C (P63/mmc), graphitic structure, in tension along [2-1-10], other stresses relaxed by r2SCAN+rVV10 => gap between the layers (at 12.5% tensile strain) 3.365 Å, gap between the layers (at 15% tensile strain) 3.330 Å, gap between the layers (at 17.5% tensile strain) 3.320 Å, gap between the layers (at 18.8% tensile strain) 3.310 Å, gap between the layers (at 19.4% tensile strain) 3.301 Å, gap between the layers (at 20% tensile strain) 3.312 Å
P (Cmce), black-phosphorus-type structure, axes a < c < b, in tension along [100], other stresses relaxed by r2SCAN+rVV10 (remark: past the first instability in r2SCAN+rVV10) => gap between the layers (at 22.5% tensile strain) 2.918 Å, gap between the layers (at 25% tensile strain) 2.871 Å, gap between the layers (at 27.5% tensile strain) 2.841 Å, gap between the layers (at 30% tensile strain) 2.806 Å